Simulation summary

[rev-vdW-DF2//r²SCAN+rVV10] amorphous SiO2 with 4.1 OH per nm², bis(ethylcyclopentadienyl)ruthenium adsorbed on a full inhibitor layer of butyl(dimethylamino)dimethylsilane (bound by SiMe2(nBu)(NMe2) + H* → SiC6H15* + C2H7N; 2.1 per nm²), less one molecule per cell,, 1.45 nm² cell (remark: not checked against measurements; one patch of a glass that a learned potential made; the slab has a lower form): non-dissociative adsorption energy (negative if bound) = -1.00 eV
[r²SCAN+rVV10] a-Si3N4 with 4.3 NH2/nm² and 4.3 NH/nm², bis(tert-butylimido)bis(dimethylamido)molybdenum adsorbed on a full inhibitor layer of acetylacetone (enol) (bound by Hacac + NH2* → C5H7O2* + NH3; 3.4 per nm²), less one molecule per cell,, lateral cell area: 1.16 nm² (remark: not checked against measurements; crowded by its periodic images; one patch of a glass that a learned potential made; the slab has a lower form): non-dissociative adsorption energy (negative if bound) = -0.89 eV